DFT results

* K2SnPbF6 in Pm, #6: DFT (PBEsol) volume 20.5 Å³ per atom
* ScRhNiLi in F-43m: r2SCAN meta-GGA (remark: without LO-TO splitting) top optical phonon 416 cm⁻¹
* Ba2AgAuO4 in C2/m, #12, strained +3.38% in shear between [100] and [001]: DFT (PBEsol) lowest optical phonon at the zone centre (negative if imaginary) 42.02 cm⁻¹
* Ga4PAs2Sb in Pmm2, #25, in the unit cell of In4PAs2Sb: r2SCAN meta-GGA mean distance to the nearest neighbour 2.615 Å, mean distance from the Ga site to its 4 nearest neighbours 2.674 Å
* MgTiAuPt in F-43m, #216: DFT (PBEsol) volume 16.1 Å³ per atom
* IrCuAl4 in I422: HSE06 hybrid DFT (remark: doubtful: it includes the strain energy of another functional's geometry) energy of formation -0.48 eV per atom
* Zr3Au2Ga in P4/mmm, #123: DFT-LDA volume 18.1 Å³ per atom
* Ti3Mo2 in R-3m: SevenNet-0 (machine-learned potential) (remark: without LO-TO splitting) top optical phonon 176 cm⁻¹
* Mg2GeO4 in P-3m1: DFT (PBEsol) mean electronic relative permittivity 3.212, long-wavelength refractive index (mean over directions) 1.792, birefringence (extraordinary less ordinary index) 0.070 [measured: Mg2GeO4 (spinel, Fd-3m): refractive index = 1.768 (at 589 nm)]
* Cs2LiInF6 in P-3m1, #164, strained +1.5% in shear between [11-20] and [0001]: PET-OMAD-S (machine-learned potential) (remark: without LO-TO splitting) top optical phonon 503 cm⁻¹
* delafossite ScCuO2 in R-3m, #166, +0.5% biaxial strain parallel to (11-20): HSE06 hybrid DFT (remark: without LO-TO splitting) top optical phonon 692 cm⁻¹
* Pd5InSb in P4/mmm, #123: r2SCAN meta-GGA lattice constant a 4.070 Å, lattice constant c 7.304 Å, density 10.55 g/cm³, mean distance to the nearest neighbour 2.697 Å
* LaAgAl6 in P4/mmm, #123, in the unit cell of SrAgAl6: r2SCAN meta-GGA resistivity from phonons at 300 K (in the basal plane) 28.37 μΩ cm, resistivity from phonons at 300 K (along c) 50.30 μΩ cm, electron-phonon coupling constant λ 0.420, electrons' mean free path at 300 K 8.096 nm
* B2 CoFe in Pm-3m, +1.2% biaxial strain in the (110) plane: HSE06 hybrid DFT net moment 2.50 μB per atom [measured: unstrained CoFe (Pm-3m): saturation moment per atom = 2.5 μB (0 K)]
* Y4AgAl3 in Pmmm, #47: DFT (PBEsol) resistivity at 300 K 61.0 μΩ cm
* LuScTi4Co6 in I4/mmm: DFT (PBEsol) (remark: doubtful: the cells may be in different spin or electronic states, so their differences needn't come from the stated change) highest zone-centre vibration of the computed cell 299.1 cm⁻¹